DFT results

compound & space group & case & functional & remark & specific surface energy [J/m²] & experiment \\
\hline
Heusler NbRu2Al (110) surface & - & 8.6 Å film & r²SCAN & doubtful: it includes the strain energy of another functional's geometry & 2.77 & - \\
CoAg2Cu (010) surface & C2/m, monoclinic & 4.0 Å film & PW91 & doubtful: it includes the strain energy of another functional's geometry & 1.29 & - \\
Ta2Nb3WC6 (100) surface & C2/m, monoclinic & 4.7 Å film & r²SCAN & doubtful: it includes the strain energy of another functional's geometry & 3.26 & - \\
Pd2BiSb (11-20) surface & P-6m2, hexagonal & 10.5 Å film & GGA-PBE & - & 0.67 & - \\
WCrSi4 (100) surface & Cmmm, orthorhombic & 6.6 Å film & GGA-PBE & doubtful: it includes the strain energy of another functional's geometry & 2.12 & - \\
Mo (111) surface & Im-3m, cubic & 7.3 Å film & DFT-LDA & doubtful: it includes the strain energy of another functional's geometry & 3.69 & Mo (Im-3m): mean surface energy = 1.96 J/m² (solid at melting point) \\
WN (10-10) surface & P6_3mc, hexagonal & 10.0 Å film & r²SCAN+rVV10 & doubtful: it includes the strain energy of another functional's geometry & 1.47 & - \\
In2AlPAs2 (010) surface & Cm, monoclinic & 4.1 Å film & PET-MAD-S 1.6+D3(BJ) (machine-learned potential) & - & 0.70 & - \\
t-ZrO2 (100) surface & - & 5.4 Å film & PET-OMAD-S (machine-learned potential) & - & 1.77 & ZrO2 (tetragonal, P42/nmc): mean surface energy = 0.9 J/m² (nanostructure, surface enthalpy, nanocrystalline samples, area from XRD crystallite size, oxide melt solution calorimetry) \\
Ta3Ge2Si4 (001) surface & C222, orthorhombic & 6.6 Å film & GGA-PBEsol & - & 2.62 & - \\
Ge4Si3C & Cm & (010) surface, 9.4 Å film & SCAN & doubtful: it includes the strain energy of another functional's geometry & 0.98 & - \\
YAgSb2 (100) surface & P4/nmm, tetragonal & 6.4 Å film & CHGNet 0.3.0 (machine-learned potential) & - & 0.52 & - \\
TaMo2 & Fmmm & (100) surface, 7.9 Å film & GGA-PBEsol & - & 3.63 & - \\
ZrTiN2 (110) surface & P4/mmm, tetragonal & 8.9 Å film & GGA-PBE & - & 1.24 & - \\
cuprite Cu2O (111) surface & - & 4.8 Å film & MACE-MPA-0 (machine-learned potential) & - & 0.76 & - \\
Pd2SnGe & Pmn21 & (100) surface, 7.1 Å film & GGA-PBEsol & doubtful: it includes the strain energy of another functional's geometry & 1.27 & - \\
LaCu2 & P6/mmm & (11-20) surface, 4.3 Å film & PBE+D4 & doubtful: it includes the strain energy of another functional's geometry & 1.46 & - \\
B3NP2 (100) surface & Imm2, orthorhombic & 7.5 Å film & r²SCAN & - & 1.21 & - \\
NaGaSe2 & I4/mcm & (101) surface, 9.9 Å film & MS2 & doubtful: it includes the strain energy of another functional's geometry & 0.48 & - \\
MgCd3 & Pm-3m & (111) surface, 10.3 Å film & PBE+D3(BJ) & doubtful: it includes the strain energy of another functional's geometry & 0.76 & - \\
Heusler FeCo2Ge (110) surface & - & 4.0 Å film & SevenNet-0 (machine-learned potential) & - & 1.97 & - \\
rock-salt MgS & Fm-3m & (001) surface, 7.8 Å film & LDA (VWN) & doubtful: it includes the strain energy of another functional's geometry & 0.62 & - \\
Al5PAs4 (11-20) surface & R3m, rhombohedral & 6.0 Å film & GGA-PBE & - & 0.78 & - \\
Co3NiCu2 & C2/m & (100) surface, 4.1 Å film & GGA-PBE & - & 1.74 & - \\
NbWCN (010) surface & Cm, monoclinic & 4.4 Å film & DFT-LDA & - & 3.78 & - \\
delafossite PdCoO2 (11-20) surface & R-3m, rhombohedral & 4.2 Å film & GGA-PBEsol & - & 1.78 & - \\
Li3YBi2 & P-3m1 & (10-10) surface, 12.1 Å film & PET-OMAD-S (machine-learned potential) & - & 0.85 & - \\
MnFe2Co (110) surface & P4mm, tetragonal & 8.0 Å film & MEAM (force field) & - & 1.97 & - \\
lautite (CuAsS) & Pnma & (100) surface, 22.5 Å film & BLYP & doubtful: it includes the strain energy of another functional's geometry & 0.22 & - \\
fergusonite LaNbO4 (010) surface & - & 11.4 Å film & GGA-PBEsol & - & 1.00 & - \\
PbSbAsO6 (11-20) surface & P312, trigonal & 7.8 Å film & r²SCAN & doubtful: it includes the strain energy of another functional's geometry & 0.98 & - \\
SrAl2Si2 (11-20) surface & P-3m1, trigonal & 12.5 Å film & LDA (VWN) & doubtful: it includes the strain energy of another functional's geometry & 0.93 & - \\